compound & space group & system & theory & remark & result \\
\hline
beryllium silicon nitride (BeSiN$_{2}$) & P$\bar{4}$m2 & temperature: 300, grain: 20 & r²SCAN & - & lattice thermal conductivity along the c axis at 300 K (BTE, r2SCAN) 173.52 W/(m·K) \\
Ag6TlSe & Cmcm & - & r²SCAN & - & phonon-limited resistivity along the most conductive direction at 300 K 9.75 μΩ cm; ratio of the largest to the smallest principal resistivity 18.21; ρ$_{ph}$(77 K) from Ziman's formula with r2SCAN 3.06 μΩ cm; temperature coefficient of the phonon-limited resistivity at 300 K in r2SCAN 0.343 % per K; electron transport lifetime τ$_{tr}$ at 300 K (Drude model, r2SCAN) 19.5 fs; Drude plasma frequency calculated with r2SCAN 4.17 eV \\
Ni$_{3}$BaP$_{7}$ (01$\bar{1}$2) surface & R3m & - & r²SCAN & - & surface energy γ 0.19 J m⁻² \\
TaTi$_{3}$S$_{6}$ & R$\bar{3}$ & - & r²SCAN & - & average volume per atom 17.7 A^3/atom \\
PbSnS2 & R-3m & (10-14) surface & r²SCAN & - & surface energy γ 0.18 J m⁻² \\
GaNi$_{8}$Co$_{4}$Fe$_{3}$ (111) surface & I4/mmm & - & r²SCAN & - & surface energy γ 2.18 J m⁻² \\
ordered Mg$_{0.75}$Hg$_{0.25}$Te & P$\bar{4}$m2 & temperature: 300 & r2SCAN+rVV10 & - & lattice thermal conductivity along the most conductive direction at 300 K (BTE, r2SCAN) 2.08 W/(m·K); average lattice thermal conductivity κ$_{L}$ at 300 K without isotope scattering (Boltzmann transport equation, r2SCAN) 1.72 W/(m·K); four-phonon contribution to the total scattering rate of heat-carrying phonons at 300 K (dispersion-corrected r2SCAN) 26 %; MFP below which phonons contribute 50% of κ$_{lat}$ at 300 K (r²SCAN, BTE) 16.4 nm; aa component of the lattice thermal conductivity tensor at 300 K (BTE with r2SCAN force constants) 2.08 W/(m·K); b-axis lattice thermal conductivity at 300 K from the Boltzmann transport equation with r2SCAN 2.08 W/(m·K) \\
Si$_{3}$P$_{4}$ & C2/m & - & r²SCAN & - & B$_{0}$ 28 GPa \\
ZnTaO3 & P-1 & - & HSE & - & theoretical direct gap E$_{g}$^dir 2.95 eV \\
V$_{4}$Ta$_{2}$O$_{9}$ & C2/c & - & r2SCANh & - & theoretical direct gap E$_{g}$^dir 1.62 eV; theoretical band-gap energy (incl. SOC) 1.57 eV; density 7.16 g/cm^3; decomposition energy (negative if stable) 19 meV/atom \\
Nb$_{2}$Ge & Fddd & - & r2SCAN with the coupling to phonons & - & γ (r2SCAN) 8.94 mJ/(mol K²) \\
CeHfAsO6 & P312 & - & r²SCAN & the magnetic order is undecided & magnetization M 0.11 μ_B/atom \\
ordered Ga$_{0.5}$Al$_{0.5}$I$_{2}$ & Pnna & - & r²SCAN & - & G-modulus 3 GPa; Young's modulus 7 GPa \\
technetium(III) iodide (TcI$_{3}$) & Pmmn & (001) facet & r2SCAN+rVV10 & - & surface energy γ 0.16 J m⁻² \\
Bi$_{3}$PbLi$_{3}$Te$_{7}$ & R3 & temperature: 600, bands: hse06, carriers: electrons, doping: 19 & strained cells' stresses (r2SCAN) & - & longitudinal elastic constant supplied to AMSET 49 GPa \\
TaDyPb$_{2}$O$_{6}$ & P2$_{1}$/c & - & r²SCAN & - & B$_{0}$ 110 GPa \\
V$_{2}$NiCuO$_{7}$ & P2$_{1}$/c & - & r²SCAN & - & maximum local moment m$_{max}$ 1.57 Bohr magnetons; net magnetization 0.00 T; ferromagnetic stabilization energy relative to the lowest competing magnetic order -15 meV per magnetic atom \\
ReTeSe & F$\bar{4}$3m & carriers: holes, per-atom: 0.05 & r²SCAN & - & superconducting T$_{c}$ at 0.05 holes/atom (r2SCAN) 0.0 K; superconducting critical temperature T$_{c}$ at a hole doping of 0.05 per atom (anisotropic theory, r2SCAN) 0.0 K; r2SCAN electron-phonon coupling constant λ at a doping of 0.05 holes per atom 0.22; logarithmic average frequency of the Eliashberg function α²F(ω) from r2SCAN with 0.05 doped holes per atom 11.4 meV \\
SrLa2Si6ON10 & P4bm & - & r²SCAN & - & density 4.57 g/cm^3; decomposition energy (negative if stable) 54 meV/atom; cohesive energy E$_{c}$ 6.01 eV per atom \\
BaBe8As2P4 & I-4m2 & - & HSE & - & theoretical direct gap E$_{g}$^dir 0.38 eV \\
ZnCu$_{2}$SiTe$_{3}$S & Cm & - & r²SCAN & - & G-modulus 30 GPa; Young's modulus 77 GPa \\
Cd17Ge2Te17 & Pmm2 & gap: HSE06, wavelength: 589, thickness: 500 & r2SCAN+rVV10 with independent particles and HSE06's gap & - & spread in the absorption edge across light polarizations 0.27 eV; linear absorption coefficient at a wavelength of 589 nm 6.37 per μm; maximum theoretical power conversion efficiency (PCE) of a solar absorber layer 500 nm thick 26.4 %; high-frequency dielectric constant ε$_{∞}$ in the independent-particle approximation 7.98 \\
ordered Sn$_{0.75}$Ge$_{0.25}$O$_{2}$ & Immm & - & r²SCAN & - & density 6.75 g/cm^3; decomposition energy (negative if stable) 34 meV/atom; cohesive energy E$_{c}$ 4.81 eV per atom \\
rhombohedral AlBiO$_{3}$ & R3c & - & r²SCAN & - & high-frequency dielectric constant ε$_{∞}$ 5.47; min. optical phonon freq. (Γ point) 76 cm^-1; highest phonon frequency at Γ with the non-analytical term correction 743 cm^-1 \\
LaTe$_{3}$S & P2$_{1}$/m & NM calculation & r2SCAN+rVV10 & - & average volume per atom 30.0 A^3/atom \\
Ga$_{4}$InMg$_{2}$ & I4/mmm & - & r²SCAN & - & B$_{0}$ 60 GPa \\
Rh$_{2}$GaFe$_{2}$LiO$_{8}$ (100) surface & P2$_{1}$2$_{1}$2$_{1}$ & - & r2SCAN+U & - & surface energy γ 1.63 J m⁻² \\
Tl3PbZrTe4I & P21/c & - & r2SCAN+rVV10 & - & lattice thermal conductivity along the most conductive direction at 300 K (BTE, r2SCAN) 0.58 W/(m·K) \\
Sb$_{3}$BO$_{6}$ & P2$_{1}$ & - & HSE & - & high-frequency dielectric constant ε$_{∞}$ 2.90; min. optical phonon freq. (Γ point) 4 cm^-1; highest phonon frequency at Γ with the non-analytical term correction 1499 cm^-1 \\
Ba3Al2Sb4 & Pnnm & temperature: 900, bands: hse06, carriers: holes, doping: 19 & perturbation theory (r2SCAN) & - & ε$_{∞}$ (AMSET input) 10.0 \\
lanthanum(III) selenite (La$_{2}$(SeO$_{3}$)$_{3}$) & P$\bar{1}$ & - & r²SCAN & - & G-modulus 23 GPa; Young's modulus 61 GPa \\
WMn$_{2}$ZnN$_{4}$ & I$\bar{4}$2m & - & HSE & - & average volume per atom 12.7 A^3/atom \\